First-principles data

When half-Heusler ZrNiBi is calculated with phonons alone in r2SCAN, at 300 K, the mean free path of conduction electrons at room temperature with the r2SCAN meta-GGA is 2.5 nm.

We ran phonons alone in r2SCAN, at 300 K on Hf2CuAl5 (space group P4/mmm, No. 123) and found that its mean free path of conduction electrons at room temperature with the r2SCAN meta-GGA is 17.6 nm.

We ran phonons alone in r2SCAN, at 300 K on La3As2Te (space group P-3m1, No. 164) and found that its mean free path of conduction electrons at room temperature with the r2SCAN meta-GGA is 13.2 nm.

We ran phonons alone in r2SCAN, at 300 K on LaMgCu2 (space group P63/mmc, No. 194) and found that its mean free path of conduction electrons at room temperature with the r2SCAN meta-GGA is 4.0 nm.

We ran phonons alone in r2SCAN, at 300 K on Zr2ZnGa3Al2 (space group I4mm, No. 107) and found that its mean free path of conduction electrons at room temperature with the r2SCAN meta-GGA is 15.8 nm.

When RhTe2 (space group C2/m, No. 12) is calculated with phonons alone in r2SCAN, at 300 K, the mean free path of conduction electrons at room temperature with the r2SCAN meta-GGA is 19.4 nm.

When OsIr7Al8 (space group Pm-3m, No. 221) is calculated with phonons alone in r2SCAN, at 300 K, the mean free path of conduction electrons at room temperature with the r2SCAN meta-GGA is 145.4 nm.

We ran phonons alone in r2SCAN, at 300 K on hexagonal MoP and found that its mean free path of conduction electrons at room temperature with the r2SCAN meta-GGA is 10.7 nm.

We ran phonons alone in r2SCAN, at 300 K on V2ReTc (space group Fm-3m, No. 225) and found that its mean free path of conduction electrons at room temperature with the r2SCAN meta-GGA is 20.2 nm.

We ran phonons alone in r2SCAN, at 300 K on Ta2ReTc (space group Fm-3m, No. 225) and found that its mean free path of conduction electrons at room temperature with the r2SCAN meta-GGA is 48.8 nm.

When L12 TiPd3 is calculated with phonons alone in r2SCAN, at 300 K, the mean free path of conduction electrons at room temperature with the r2SCAN meta-GGA is 38.5 nm.

We ran phonons alone in r2SCAN, at 300 K on Th2SiAs (space group P4/mmm, No. 123) and found that its mean free path of conduction electrons at room temperature with the r2SCAN meta-GGA is 9.6 nm.

We ran phonons alone in r2SCAN, at 300 K on RbCu4TeS2 (space group P4/mmm) and found that its mean free path of conduction electrons at room temperature with the r2SCAN meta-GGA is 9.5 nm.

When Pd3InH (space group Pm-3m, No. 221) is calculated with phonons alone in r2SCAN, at 300 K, the mean free path of conduction electrons at room temperature with the r2SCAN meta-GGA is 27.2 nm.

We ran phonons alone in r2SCAN, at 300 K on SrRu2P2 (space group I4/mmm, No. 139) and found that its mean free path of conduction electrons at room temperature with the r2SCAN meta-GGA is 9.3 nm.

When SrMg2Al2 (space group I4/mmm, No. 139) is calculated with phonons alone in r2SCAN, at 300 K, the mean free path of conduction electrons at room temperature with the r2SCAN meta-GGA is 10.9 nm.